DFT results

Task: estimate the mBEEF result for palladium silicide (Pd2Si) [P-62m, no. 189] (+2% (10-10) biaxial strain).
Answer: density of states within about 0.2 eV of the Fermi level 0.209 states/eV per atom

Task: estimate the DFT-HSE06 result for CdY2Cu2 [P4/mbm] (on the lattice of MgY2Cu2).
Answer: density of states within about 0.2 eV of the Fermi level 0.789 states/eV per atom

Task: estimate the PBEsol+SOC result for B2 NiMn [Pm-3m] (+1% uniaxial strain along [001]).
Answer: density of states within about 0.2 eV of the Fermi level 0.761 states/eV per atom, largest spin moment on one atom 3.418 μB and largest orbital moment on one atom, in size 0.048 μB

Q: What does DFT-PBEsol give for Ta2Ti2Cu3 [P3m1]?
A: The density of states within about 0.2 eV of the Fermi level is 1.058 states/eV per atom.

Task: estimate the r2SCAN+rVV10 result for the Y-Ni-Zn compound Y2NiZn [P2_1/m, no. 11].
Answer: density of states within about 0.2 eV of the Fermi level 0.834 states/eV per atom

Task: estimate the r2SCAN+rVV10 result for 1T-VTe2 [P-3m1] (+3% biaxial strain in the (0001) plane, other dimensions held).
Answer: density of states within about 0.2 eV of the Fermi level 0.781 states/eV per atom, mean Fermi velocity 2.588 10⁵ m/s, spin polarisation near the Fermi level 70.55 %, largest spin moment on one atom 1.663 μB, energy relative to the unstrained cell 14.96 meV/atom and mean in-plane stress, positive in tension 2.876 GPa

Task: estimate the DFT-PBEsol result for WSi (tungsten silicide) [P2_13, no. 198].
Answer: density of states within about 0.2 eV of the Fermi level 0.574 states/eV per atom

Q: What does AM05 give for the Ta-Nb-Co-Ag compound TaNbCo2Ag4 [P-4m2, no. 115]?
A: The density of states within about 0.2 eV of the Fermi level is 0.977 states/eV per atom.